Simulation summary

Q: What does r2SCAN+rVV10 give for CaIn2S4 [P-3m1] (gap: HSE06, wavelength: 589, thickness: 500)?
A: The calculated Kane energy of the transition across the least direct gap is 0.58 eV.

Task: estimate the r²SCAN result for magnesium hexafluorosilicate (MgSiF6) [R-3] (gap: HSE06, wavelength: 157, thickness: 500).
Answer: calculated Kane energy of the transition across the least direct gap 0.00 eV

Task: estimate the r²SCAN result for ordered Sr0.5Ca0.5F2 [R-3m] (gap: HSE06, wavelength: 589, thickness: 500).
Answer: calculated Kane energy of the transition across the least direct gap 2.72 eV

Task: estimate the r2SCAN+rVV10 result for Ba2Tl2Se3 [R-3m] (gap: HSE06, wavelength: 589, thickness: 500).
Answer: calculated Kane energy of the transition across the least direct gap 0.84 eV